First-principles data

| Crystal | Case | Method | Remark | Result |
|---|---|---|---|---|
| zinc-blende ZnS(110) with one H2S per top-layer Zn, one third dissociated to SH + H | surface S atom (bonded to H and Zn, and to In of the adsorbate; donating an H bond to S; 0.1 Å below the adsorbate-free surface's top heavy atom; one of 2 alike) beside the adsorbed product of the step S-H* + InMe3 → S-InMe2* + CH4, θ = 0.82 nm⁻² | r²SCAN ΔSCF on r²SCAN+rVV10 geometries | its lab check passed, but had no case like this; the surface is metastable, as it has a lower form; the product may have lower forms | core-level S 2p3/2 binding energy (from the vacuum level of the adsorbate-free surface, calibrated to one measured line) 167.06 eV; core-level S 2p3/2 binding-energy shift (relative to the substrate's own line) 0.69 eV; initial-state part of the S 2p3/2 shift (relative to the substrate's own line) 0.15 eV; final-state (screening) part of the S 2p3/2 shift (relative to the substrate's own line) 0.54 eV |
| Si(100)-(2×1):H,NH2 with one of each on every dimer and all NH2 along the same edge of the row | S atom (in F4S, which has no bond to the surface; bonded to 4 F) of reacted SF6 (split into F4S (with no bond to the surface) and 2 × F (on Si)), θ = 0.85 nm⁻² | r²SCAN ΔSCF on r²SCAN+rVV10 geometries | its lab check passed, but had no case like this; other products may be lower; less sure, as electrons probably drifted into a level that the hole pulls down; a charge-transfer final state, so the main line may lie higher | core-level S 2p3/2 binding energy (from the vacuum level of the adsorbate-free surface, calibrated to one measured line) 174.31 eV |